DFT results

LDA predicts that MnFeGe [Pmmn] (remark: without LO-TO splitting) has a highest phonon wavenumber at q = 0 (without LO–TO splitting) of 321 cm-1. Stillinger-Weber (force field) gives HgZn3S2Se2 [R3m] (+1% biaxial strain in the (0001) plane) a strain energy of 1.547 meV per atom and an average in-plane stress (σ_xx + σ_yy)/2 (tensile > 0) of 1.115 GPa.